Calculated properties

DD-r2SCANH predicts that Al5Si4C4N5 in P3m1 has a smallest vertical gap relative to the band gap Eg, both from DD-r2SCANH of 1.28 eV.
DD-r2SCANH with spin-orbit coupling predicts that CdMg4Te5 in I-4 has a smallest vertical gap relative to the band gap Eg, both from DD-r2SCANH of 0.00 eV.